SevenNet-l3i5 (machine-learned potential) run on Ag3BiSe4 (space group P-43m) finished: longitudinal wave velocity of the polycrystalline aggregate = 2.850 km/s, aggregate shear-wave velocity VS = 1.077 km/s, Debye temperature (elastic) = 117.9 K